formula, symmetry, system, method, hole conductivity effective mass (directional harmonic mean) [m_0], strain-induced change in total energy [meV per atom], stress along the uniaxial loading direction (positive for tension) [GPa]
rock-salt CaO, Fm-3m, +1.6% uniaxial strain along [111], DFT (PBEsol), 0.824, 1.921, 3.071